First-principles data

gaseous Te(NH2)2, name: diamidotellurium
functional: binary-encounter-Bethe (BEB) theory on Hartree-Fock orbitals with an ωB97M-V threshold
remark: not checked against measurements
electron-impact total ionization cross section (TICS) at 10 eV: 0.551 Å²
electron-impact total ionization cross section (TICS) at 12 eV: 1.29 Å²
electron-impact total ionization cross section (TICS) at 15 eV: 2.72 Å²
electron-impact total ionization cross section (TICS) at 20 eV: 4.84 Å²
electron-impact total ionization cross section (TICS) at 30 eV: 7.71 Å²
electron-impact total ionization cross section (TICS) at 50 eV: 9.80 Å²

α-quartz silica in P3221, #154, defect pair of a vacant O site and interstitial H (Va_{O}–H_{i}), charge 0, spin 1/2, about C1 symmetry, nucleus: O with 2 Si at 1.62 to 1.64 Å, 1.64 Å from the atom with the most spin
functional: r2SCAN on HSE06 geometries
remark: this charge is never the stable one; in a test radical the isotropic part was over 25% off the all-electron value
Fermi contact hyperfine coupling a_iso of ¹⁷O: -53.3 MHz
¹⁷O axial hyperfine parameter b with A∥ = a + 2b: -12.2 MHz

bare Si(100), with buckled dimers (p(2×2)), surface Si atom (bonded to 2 Si, and to O of the adsorbate; 0.5 Å below the adsorbate-free surface's top heavy atom) beside reacted N2O (split into N2 (with no bond to the surface) and O (on Si)), coverage 0.85 per nm²
functional: r2SCAN on r2SCAN+rVV10 geometries
remark: other products may be lower
ground-state Bader charge of Si: 0.50 e

In-Ga-Zn oxide (amorphous, 4:1:1 metal atomic ratio), Ga atom (bonded to 5 O; 3.62 Å from the defect) at interstitial H (charge -1; as a hydroxyl; nearest metals In at 2.6 Å, In at 2.6 Å, Zn at 2.7 Å, In at 2.8 Å and In at 2.8 Å)
functional: r²SCAN
remark: not checked against measurements; a learned potential made the glass; metals trap two of the electrons, and in HSE06 such forms are almost never as stable as charge +1; without the cell's charged background, about 0.2 eV higher per unit of positive charge; with the core hole its sign may differ
Ga 1s XPS binding energy shift (initial-state approximation) referenced to the mean of all Ga sites in the defect-free film: -0.18 eV
Ga 1s binding energy shift in the initial-state approximation, relative to the same atom without the defect: -0.09 eV

dissociation of adsorbed SiF2I into adsorbed SiFI and an adsorbed F atom on Ni-terminated δ-Ni2Si(100) (axes b < a < c)
functional: RPBE//rev-vdW-DF2
remark: not checked against measurements; a bond is so stretched that an adsorbate may be little more than its pieces; an adsorbate has partly split
reaction energy with each species adsorbed separately: 0.64 eV

bare W(110) surface, reaction Mo(CO)6 → Mo(CO)5* + CO* at a full inhibitor layer of pyrrole (bound by pyrrole → C4H4N* + ½ H2; 4.7 per nm²), slab cell with a surface area of 1.48 nm²
functional: optB88-vdW//r2SCAN+rVV10
remark: not checked against measurements; an unconfirmed saddle; the inhibitors move aside, over an unknown barrier
apparent activation energy relative to the separated reactants: 0.93 eV
reaction barrier from the adsorbed state: 1.73 eV
change in transition-state energy due to the inhibitor (inhibited − uninhibited, most favorable site on each): 5.44 eV

CF3⁻ formation from AsH2(CF3) by gas-phase DEA with loss of neutral AsH2
functional: ωB97M-V//ωB97X-D3(BJ)
remark: not checked against measurements
E_th (thermochemical, 0 K): 0.92 eV

clean (0001) face of Al2O3 in the alpha phase, surface Al atom (bonded to 3 O, and to O of the adsorbate; 0.3 Å above the adsorbate-free surface's top heavy atom; one of 3 alike) beside intact adsorbed Ti(OiPr)4, 0.73 nm⁻² coverage
functional: PBEsol ΔSCF on r2SCAN+rVV10 geometries
remark: its lab check passed, but had no case like this; its calibration, in a metal, may not carry over
Al 2p3/2 binding energy (referenced to the vacuum level of the adsorbate-free surface, calibrated to one measured line): 78.27 eV

amorphous InGaZnO4 (a-InGaZnO4), In atom (with a share of the trapped electrons; neighbours O at 2.13, 2.16, 2.16 and 2.37 Å; nearest metal Zn at 2.58 Å; 4.56 Å from the defect) at interstitial H (charge -1; as a hydroxyl; nearest metals Ga at 2.5 Å, Ga at 2.5 Å, Zn at 2.6 Å, Zn at 3.0 Å and In at 3.3 Å)
functional: HSE06 on r2SCAN geometries
remark: such values missed their lab check, which had only other elements; a learned potential made the glass; it may ionize in a larger cell; metals trap two of the electrons, and in HSE06 such forms are almost never as stable as charge +1; includes a lasting rearrangement of the glass
¹¹⁵In nuclear quadrupole coupling constant (C_Q): -264 MHz
quadrupolar asymmetry parameter η_Q: 0.80

wurtzite-structure Al0.67Sc0.33N with 16.7% of its cation sites occupied by Y, (0001) thin film under 0% biaxial strain, one quasirandom Al24Sc16Y8N48 supercell
functional: HSE06 on r2SCAN+rVV10 geometries
remark: this method missed its lab check
calculated band gap E_g (counting any defect levels): 4.0 eV

reaction [Ru(H2O)6]³⁺ + C2H8N2 ⇌ [Ru(C2H8N2)(H2O)4]³⁺ + 2 H2O in aqueous solution, ligand, in any protonation state: ethylenediamine
functional: ωB97M-V/C-PCM//B3LYP-D4 with no outer waters
remark: the same calculation in ωB97M-V/SMD missed its lab check
log10 of the complex formation constant at 25 °C: 34.5

gas-phase reaction Co(CO)2(NO)(NH3) → Co(CO)2(NO) + NH3
functional: ωB97M(2)//PBE0-D3(BJ)
remark: this method missed its lab check
bond dissociation enthalpy at 298 K: 127.5 kJ mol⁻¹

Cl-covered Si(001)-2×1, strained by −1.5% in its plane, reaction Ge (second layer) + Si (top layer) → Ge (top layer) + Si (second layer) (direct exchange between the top two layers; the two bonded atoms swap places directly, with no adatom or vacancy to help), 2.29 nm² cell
functional: RPBE//r2SCAN+rVV10
remark: not checked against measurements
activation energy E_a: 3.21 eV
E_a,rev: 2.93 eV

tetragonal P42/nmc phase of Hf0.5Zr0.5O2 with Al (6.25% of cation sites) and Sc (6.25% of cation sites), charge-balanced by vacancies on 3.12% of the O sublattice, 0 GPa, Hf14Zr14Al2Sc2O62 quasirandom supercell, single configuration
functional: r2SCAN+rVV10
remark: the tetragonal cell is distorted, and is tetragonal only on average
volume per cation: 33.04 Å^3

initially bare rutile TiO2(110), after replacing 2.6 O per nm² by 2 Br each, 1.15 nm² cell
functional: rev-vdW-DF2//r2SCAN+rVV10
remark: a rebuilt layer, which a real surface needn't reach; sensitive to the slab's thickness
vacuum level shift relative to the unmodified surface, referenced to the electrostatic potential deep in the slab: 0.64 eV

an adlayer of CN on Ir(211), 1.09 nm² cell
functional: RPBE//rev-vdW-DF2
remark: the surface itself rearranges; may be far too high, as forms that rebuild the surface were set aside
mean energy of formation per adspecies at a surface density of 16.4 nm⁻², relative to CH4(g), NH3(g) and H2(g): 3.96 eV

CrB-type NbB in Cmcm
functional: RPBE//rev-vdW-DF2
remark: not checked against measurements
formation enthalpy: -0.8 eV atom⁻¹

isolated neutral P–Ca diatomic system, classical trajectories on the repulsive branch of the lowest potential curve found, at the stated c.m. energy
functional: scalar-relativistic PBE0
remark: not checked against measurements
momentum-transfer cross section at 100 eV: 3.35 Å²
momentum-transfer cross section at 300 eV: 1.92 Å²
momentum-transfer cross section at 1000 eV: 0.829 Å²
momentum-transfer cross section at 3000 eV: 0.361 Å²

substitutional Hf on the W site in freestanding 2H-WS2 monolayer
functional: HSE06
remark: the spin is unsure; may be a broken-symmetry spin state; such sites, shapes and spins missed their lab check
total spin moment, charge state 0: 0.0 μB

the transition state of the gas-phase ligand exchange GeCl4 + Al(N(CH3)2)3 → GeCl3N(CH3)2 + Al(N(CH3)2)2Cl, singlet path
functional: ωB97X-D3(BJ)
r(Ge–Cl) for the bond being broken: 2.14 Å
Mayer bond order for the Ge-Cl bond being cleaved: 0.95
r(Al–N) for the bond being broken: 1.82 Å
Mayer bond order for the Al-N bond being cleaved: 0.98
Ge-N distance (forming bond): 3.13 Å
MBO of the forming Ge–N bond: 0.09

MoO(NH)Cl2* → MoONCl2* + H* on the Mo/N-terminated β-Mo2N(001) surface
functional: harmonic transition-state theory on r2SCAN+rVV10//rev-vdW-DF2
remark: the same calculation in rev-vdW-DF2 missed its lab check on barriers
log10 of the forward rate coefficient in s⁻¹ at 200 °C: 1.6
log10 of the forward rate coefficient in s⁻¹ at 300 °C: 3.6
log10 of the forward rate coefficient in s⁻¹ at 400 °C: 5.0
log10 of the reverse rate constant in s⁻¹ at 300 °C, per site at unit coverages: 3.0

third intermediate in the aqueous cleavage of the Ge-O bond of GeF3-OGe(OH)3 (a cluster model of GeO2) by HF, 3 further explicit waters, etchant at 1 mol/L, associative path; at this point: adduct
functional: ωB97M-V/SMD//B3LYP-D4
Wiberg bond order (WBO) of the germanium–oxygen bond to the leaving group: 0.43
IAO charge on the central Ge atom: 1.87 e
partial charge on the leaving oxygen from intrinsic atomic orbital analysis: -0.79 e

CO adlayer on the N/Ti-terminated TiN(100) surface, lateral cell area: 1.07 nm²
functional: r2SCAN+rVV10//rev-vdW-DF2
remark: not checked against measurements
mean adsorption energy per adsorbate at 0.9 per nm² (negative values mean binding): -0.94 eV
mean adsorption energy per adsorbate at 3.7 per nm² (negative values mean binding): -0.94 eV
mean adsorption energy per adsorbate at 5.6 per nm² (negative values mean binding): -0.93 eV
mean adsorption energy per adsorbate at 7.5 per nm² (negative values mean binding): -0.92 eV
mean adsorption energy per adsorbate at 9.3 per nm² (negative values mean binding): -0.91 eV
mean adsorption energy per adsorbate at 11.2 per nm² (negative values mean binding): -0.88 eV

In-Ga-Zn oxide (amorphous, 1:3:2 metal atomic ratio), Zn atom (bonded to 4 O; 2.67 Å from the defect) at interstitial H (charge +1; as a hydroxyl; nearest metals Zn at 2.4 Å, In at 2.4 Å, Zn at 2.5 Å, Zn at 2.7 Å and Zn at 2.7 Å)
functional: r²SCAN
remark: not checked against measurements; a learned potential made the glass; without the cell's charged background, about 0.2 eV higher per unit of positive charge; with the core hole its sign may differ
Zn 1s XPS binding energy shift (initial-state approximation) referenced to the mean of all Zn sites in the defect-free film: 0.03 eV
Zn 1s binding energy shift in the initial-state approximation, relative to the same atom without the defect: 0.17 eV

sinoite (disilicon dinitride oxide), defect pair of a B-on-Si substitution and a F-on-O substitution (B_{Si}–F_{O}), charge 0, atom: B with 3 N at 1.48 to 1.49 Å, part of the defect
functional: HSE06 ΔSCF on r2SCAN geometries
remark: such values missed their lab check, which had only other elements
ΔE_B(B 1s) relative to B_Si (q = -1): 0.35 eV

monoclinic hafnium oxide, Y-on-Hf substitution (Y_{Hf}), M_tot = 1 μ_B at q = 0, M_tot = 0 μ_B at q = -1
functional: DD-r2SCAN
remark: the same atoms are lower as another defect; the carrier changes its orbital on the way; the host also self-traps holes; from an extrapolated curve; such barriers missed their lab check, and real ones can be far lower
classical hole-capture energy barrier from the crossing of the configuration-coordinate curves, initial charge -1: 0.01 eV
Marcus barrier height for hole trapping at the defect with charge -1: 0.02 eV

MgO (100) surface, no adsorbates, reaction Mg(hfac)* + Hhfac(g) → Mg(hfac)2* + H* (on O) at a top Mg atom (originally bonded to 5 O), A = 1.41 nm² per surface cell
functional: HSE06-D3(BJ)//r2SCAN+rVV10
remark: not checked against measurements; a state may be metastable; crowded by its periodic images
ligand uptake energy (negative = exothermic): -1.37 eV

fragmentation of surface-bound Ru(cyclo[CH2CHCHCHCHCH])(CO)3 into Ru(CO)3 and cyclo[CH2CHCHCHCHCH] adsorbates on aluminum-terminated RuAl(100)
functional: RPBE//rev-vdW-DF2
E_a from the adsorbed reactant: 0.02 eV

Ge-Ge bond cleavage by F⁻ in the germanium cluster model GeH2(GeH3)-GeH3 in water, reactants plus 3 explicit H2O, etchant conc. 1 M, direct non-adduct route
functional: PBE0-D3(BJ)/SMD//B3LYP-D4
remark: this method missed its lab check
free energy of the pre-reaction complex with respect to the isolated reactants at 25 °C: 34.4 kJ mol⁻¹
Gibbs free energy of the intermediate (bond cleaved, new group on the central atom) relative to the separated reactants at 25 °C: 140.6 kJ mol⁻¹
ΔG(TS2, Ge–O formation + H transfer) vs. separated reactants at 25 °C: 162.3 kJ mol⁻¹
G(product complex) − G(separated reactants) at 25 °C: 84.5 kJ mol⁻¹

parallel bilayer of BN midway between Ab Bc and Ab Ca stacking, anion sites in capitals, lowest plane first, at a biaxial strain of -1%
functional: rev-vdW-DF2
remark: not checked against measurements; sensitive to the choice of valence shells
energy relative to Ab Bc stacking: 3.99 meV per unit cell
interlayer gap Δz between the interfacial atomic planes: 3.319 Å

In-Ga-Zn oxide (amorphous, 3:1:1 metal atomic ratio), In atom (bonded to 5 O; 3.88 Å from the defect) at an O vacancy (charge +2; the missing O was bonded to 2 In, 1 Ga and 1 Zn; nearest metals Zn at 2.1 Å, In at 2.5 Å, In at 2.5 Å, Ga at 2.7 Å and In at 3.5 Å)
functional: HSE06 on r2SCAN geometries
remark: such values missed their lab check, which had only other elements; a learned potential made the glass; includes a lasting rearrangement of the glass
¹¹⁵In nuclear quadrupole coupling constant (C_Q): 272 MHz

monoclinic P21/c phase of HfO2 with 12.5% substitutional P on the cation sublattice, compensated by vacancies on 3.12% of the same sublattice, 0 GPa, Hf27P4O64 quasirandom supercell, single configuration
functional: GGA-PBEsol
⟨ε^S⟩, static relative permittivity: 17.8
smallest principal component of the clamped static dielectric tensor: 15.4
intermediate principal static dielectric constant (strain-clamped): 17.3
ε_max^S (static, largest principal value): 20.6